Simulation summary

Formula, Space group, Case, Method, Remark, Result
4H-SiC, -, "(Fᵢ + Oᵢ) complex, 4H polytype, charge 0, spin 1/2, about Cs symmetry, nucleus: F with 2 Si at 1.80 to 2.06 Å, part of the defect, 2.09 Å from the atom with the most spin", HSE06 hybrid DFT, this charge is never the stable one, net spin within the atom's Voronoi cell 0.039 electrons; net s-electron spin within the atom's projector augmented-wave sphere 0.002 electrons; site-projected net spin of p character (PAW sphere) 0.027 electrons
diamond cubic Si, -, "Mnᵢ defect, charge +1, spin 2, about C3v symmetry, nucleus: Si with 4 Si at 2.34 to 2.41 Å and 1 Mn at 2.47 Å, 2.47 Å from the atom with the most spin, mean of 3 alike", r2SCAN on HSE06 geometries, -, net spin within the atom's Voronoi cell 0.060 electrons
α-quartz SiO₂, -, "(B_Si + Fᵢ) complex, charge -1, spin 1/2, about C1 symmetry, nucleus: Si with 5 O at 1.64 to 1.84 Å, 1.84 Å from the atom with the most spin", HSE06 hybrid DFT, -, net spin within the atom's Voronoi cell -0.012 electrons; net s-electron spin within the atom's projector augmented-wave sphere -0.006 electrons; site-projected net spin of p character (PAW sphere) -0.006 electrons; atomic d spin population ρ_d (PAW sphere) 0.002 electrons
zinc-blende SiGe, F4̄3m, "V_Si defect, an ordered alloy, charge -1, spin 3/2, about Td symmetry, nucleus: Si with 4 Ge at 2.40 to 2.41 Å, 6.17 Å from the atom with the most spin, mean of 12 alike", HSE06 hybrid DFT, -, net spin within the atom's Voronoi cell 0.017 electrons; net s-electron spin within the atom's projector augmented-wave sphere 0.001 electrons; site-projected net spin of p character (PAW sphere) 0.006 electrons; atomic d spin population ρ_d (PAW sphere) 0.001 electrons
monoclinic HfO2, P21/c, "C on O's site next to F on O's site, charge 0, spin 1/2, on the O site with 4 Hf at a mean 2.20 Å and the O site with 3 Hf at a mean 2.08 Å, about C1 symmetry, nucleus: Hf with 5 O at 2.02 to 2.27 Å, 1 C at 2.19 Å and 1 F at 2.34 Å, 2.19 Å from the atom with the most spin", DD-PBE0 on HSE06 geometries, this charge is never the stable one, net spin within the atom's Voronoi cell 0.028 electrons
β-Si₃N₄, -, "(B_Si + C_Si) complex, charge 0, spin 1/2, about C1 symmetry, nucleus: C with 3 N at 1.34 to 1.44 Å, part of the defect, 2.57 Å from the atom with the most spin", r2SCAN on HSE06 geometries, -, net spin within the atom's Voronoi cell -0.001 electrons
rutile SnO₂, P4₂/mnm, "Al_Sn defect, charge +1, spin 1, about C1 symmetry, nucleus: Sn with 6 O at 2.06 to 2.09 Å, 3.68 Å from the atom with the most spin", HSE06 hybrid DFT, -, net spin within the atom's Voronoi cell -0.001 electrons; net s-electron spin within the atom's projector augmented-wave sphere -0.001 electrons; site-projected net spin of p character (PAW sphere) -0.001 electrons